{"formula": "Rb₂NaNbO₄", "sg": "No. 121", "xc": "GGA-PBEsol", "theoretical density [g/cm3]": 3.519, "⟨dNN⟩ [Å]": 2.138, "cell parameter a [Å]": 5.240, "lattice constant c [Å]": 12.06, "avg. NN distance at the Na site (4 neighbors) [Å]": 2.435}
{"formula": "FeCoPCl", "sg": "Pmm2", "xc": "r²SCAN+rVV10", "theoretical density [g/cm3]": 4.702, "⟨dNN⟩ [Å]": 2.159, "cell parameter a [Å]": 3.542, "cell length b [Å]": 3.598, "lattice constant c [Å]": 5.020, "avg. NN distance at the Cl site (4 neighbors) [Å]": 2.205}
{"formula": "KHTeO₃", "sg": "No. 2", "xc": "r²SCAN", "theoretical density [g/cm3]": 3.630, "⟨dNN⟩ [Å]": 1.671, "cell parameter a [Å]": 5.601, "cell length b [Å]": 6.586, "lattice constant c [Å]": 6.671, "avg. NN distance at the Te site (3 neighbors) [Å]": 1.910}
{"formula": "ScOs₂", "sg": "No. 227", "xc": "GGA-PBEsol", "theoretical density [g/cm3]": 14.42, "⟨dNN⟩ [Å]": 2.736, "cell parameter a [Å]": 7.318, "avg. NN distance at the Sc site (16 neighbors) [Å]": 3.067}